Computed values

Task: estimate the transition-state theory on rev-vdW-DF2//r2SCAN+rVV10 result for the reaction O-H* + HfCpCl3 → O-Hf(C5H5)Cl2* + HCl (HfCpCl3 = trichloro(cyclopentadienyl)hafnium) at a full inhibitor layer of acetylacetone (enol) (bound by Hacac + OH* → C5H7O2* + H2O; 3.3 per nm²) on a-HfO2 with a surface OH coverage of 6.7 per nm² (surface cell area 1.19 nm², p = 10 Pa) (remark: not checked against measurements; a surface atom is drawn up, over an unknown barrier; an unconfirmed saddle; one patch of a glass that a learned potential made; with estimated vibrations).
Answer: log10 of the rate constant of the reaction from the adsorbed state in s⁻¹ (250 °C) -7.1

Q: What does transition-state theory on rev-vdW-DF2//r2SCAN+rVV10 give for the reaction [C7H5O2]* + Hf(NMe2)4 → NMe2* + [C7H5O2]Hf(NMe2)3 (Hf(NMe2)4 = tetrakis(dimethylamido)hafnium) at a full inhibitor layer of benzoic acid (bound by PhCOOH + NH2* → C7H5O2* + NH3; 4.3 per nm²) on amorphous Si3N4 with 4.3 NH2 and 4.3 NH per nm² (1.16 nm² cell, gas at 10 Pa) (remark: not checked against measurements; from a constrained structure, not a true saddle; its edge-sharing tetrahedra may be unusually reactive; one patch of a glass that a learned potential made; the slab has a lower form; with estimated vibrations)?
A: The log10 of the rate constant of the reaction from the adsorbed state in s⁻¹ (250 °C) is -87.4.

Q: What does transition-state theory on rev-vdW-DF2//r2SCAN+rVV10 give for the reaction Ru(cymene)(chd) → Ru(cymene)* + chd* (Ru(cymene)(chd) = (1,3-cyclohexadiene)(p-cymene)ruthenium) at a full inhibitor layer of butanethiol (bound by BuSH → C4H9S* + ½ H2; 5.6 per nm²), less one molecule per cell, on bare TiN(100) slab (surface cell area 1.78 nm², p = 10 Pa) (remark: not checked against measurements; from a constrained structure, not a true saddle; the reference layer relaxed to a lower form; with estimated vibrations)?
A: The log10 of the rate constant of the reaction from the adsorbed state in s⁻¹ (250 °C) is -73.5.

Task: estimate the transition-state theory on rev-vdW-DF2//r2SCAN+rVV10 result for the reaction O-[C10H23Si]* + MoO2Cl2 → O-MoOCl2(O[C10H23Si])* at a full inhibitor layer of (dimethylamino)dimethyl(octyl)silane (bound by SiMe2(nOct)(NMe2) + H* → SiC10H23* + C2H7N; 2.7 per nm²), less one molecule per cell, on amorphous Al2O3 with 7.2 OH per nm² (1.11 nm² cell, gas at 10 Pa) (remark: not checked against measurements; one patch of a glass that a learned potential made; the slab has a lower form; with estimated vibrations).
Answer: log10 of the rate constant of the reaction from the adsorbed state in s⁻¹ (400 °C) 3.2

Task: estimate the transition-state theory on rev-vdW-DF2//r2SCAN+rVV10 result for the reaction HfCp(NMe2)3 → C11H22HfN3* + H* (by C-H scission; HfCp(NMe2)3 = (cyclopentadienyl)tris(dimethylamido)hafnium) at a full inhibitor layer of butyltrihydroxysilane (bound by Si(nBu)(OH)3 → SiC4H11O3* + ½ H2; 5.1 per nm²) on bare Ru(0001) (1.57 nm² cell, gas at 10 Pa) (remark: not checked against measurements; from a constrained structure, not a true saddle; with estimated vibrations).
Answer: log10 of the rate constant of the reaction from the adsorbed state in s⁻¹ (250 °C) -57.3

Task: estimate the transition-state theory on rev-vdW-DF2//r2SCAN+rVV10 result for the reaction PhPO3H2 → C6H6O3P* + H* (by O-H scission, opening one of the surface's Si-O bonds; PhPO3H2 = phenylphosphonic acid) on methylated amorphous SiO2 (a model of SiOCH), with 2.8 Si-CH3 and 1.4 OH per nm² (1.45 nm² cell, gas at 10 Pa) (remark: this method missed its lab check on sticking probabilities; a lower path may exist; one patch of a glass that a learned potential made; the slab may have a lower form; with estimated vibrations).
Answer: log10 of the rate constant of the reaction from the adsorbed state in s⁻¹ (250 °C) -3.8

Task: estimate the transition-state theory on rev-vdW-DF2//r2SCAN+rVV10 result for the reaction AlCl3 → AlCl* + Cl* + Cl* at a full inhibitor layer of aniline (bound by aniline → C6H6N* + ½ H2; 2.6 per nm²), less one molecule per cell, on Mo(110) (clean surface) (surface cell area 1.54 nm², p = 10 Pa) (remark: not checked against measurements; with estimated vibrations).
Answer: log10 of the rate constant of the reaction from the adsorbed state in s⁻¹ (250 °C) 9.2

Task: estimate the transition-state theory on rev-vdW-DF2//r2SCAN+rVV10 result for the reaction [C5H7O2]* + Mo(C6H6)2 → [C5H7O2]Mo(C6H6)* + C6H6 at a full inhibitor layer of acetylacetone (enol) (bound by Hacac → C5H7O2* + ½ H2; 2.7 per nm²) on bare W(110) (1.48 nm² cell, gas at 10 Pa) (remark: not checked against measurements; from a constrained structure, not a true saddle; with estimated vibrations).
Answer: log10 of the rate constant of the reaction from the adsorbed state in s⁻¹ (250 °C) -6.8

Q: What does transition-state theory on rev-vdW-DF2//r2SCAN+rVV10 give for the reaction [C4H7O2]* + HfCp(NMe2)3 → NMe2* + [C4H7O2]Hf(C5H5)(NMe2)2* (HfCp(NMe2)3 = (cyclopentadienyl)tris(dimethylamido)hafnium) at a full inhibitor layer of butanoic acid (bound by nPrCOOH → C4H7O2* + ½ H2; 6.1 per nm²) on Cu(111) (clean surface) (surface cell area 1.48 nm², p = 10 Pa) (remark: not checked against measurements; a surface atom is drawn up, over an unknown barrier; from a constrained structure, not a true saddle; with estimated vibrations)?
A: The log10 of the rate constant of the reaction from the adsorbed state in s⁻¹ (250 °C) is -43.7.

Q: What does transition-state theory on optB88-vdW//r2SCAN+rVV10 give for the reaction O-H* + Ru(EtCp)2 → O-Ru(EtCp)* + EtCpH (Ru(EtCp)2 = bis(ethylcyclopentadienyl)ruthenium) at a full inhibitor layer of butanethiol (bound by BuSH + OH* → C4H9S* + H2O; 5.8 per nm²), less one molecule per cell, on hydroxylated hexagonal La2O3(0001) (10.0 OH/nm²) (surface cell area 1.20 nm², p = 10 Pa) (remark: not checked against measurements; from a constrained structure, not a true saddle; the slab has a lower form; the surface has many forms, and lower ones may exist; with estimated vibrations)?
A: The log10 of the rate constant of the reaction from the adsorbed state in s⁻¹ (250 °C) is -55.2.

Q: What does transition-state theory on optB88-vdW//r2SCAN+rVV10 give for the reaction [C2H5O]* + Hf(NMe2)4 → NMe2* + [C2H5O]Hf(NMe2)3 (Hf(NMe2)4 = tetrakis(dimethylamido)hafnium) at a full inhibitor layer of ethanol (bound by EtOH → C2H5O* + ½ H2; 7.8 per nm²), less one molecule per cell, on bare c-TaN(100) (distorted) (surface cell area 1.54 nm², p = 10 Pa) (remark: not checked against measurements; a structure isn't fully relaxed; from a constrained structure, not a true saddle; its electronic state is in doubt; the ideal slab's distortion is peculiar to this cell; with estimated vibrations)?
A: The log10 of the rate constant of the reaction from the adsorbed state in s⁻¹ (250 °C) is -41.8.